Calculations on tantalum nitride (No. 187) (WC-type, uniaxial tension along [2-1-13], other stress components relaxed) with r2SCAN (remark: not checked against measurements; approximate; only a few wavevectors were tested) yield an ideal strength (true stress, limited by elastic instability) of 46.0 GPa and a tensile engineering strain at first instability of 13.1 %.

Calculations on ruthenium (No. 225) (fully relaxed (001)[110] shear deformation) with r2SCAN (remark: not checked against measurements; approximate; only a few wavevectors were tested) yield a Cauchy stress at the first lattice instability (soft-phonon type) of 14.7 GPa and an engineering shear strain γ at first instability of 5.8 %.

Calculations on SiO2 (P41212) (α-cristobalite structure, in tension along [110], other stresses relaxed) with r2SCAN (remark: not checked against measurements; very rough; only a few wavevectors were tested) yield a Cauchy stress at the first lattice instability (soft-phonon type) of 4.09 GPa and a tensile engineering strain at first instability of 6.7 %.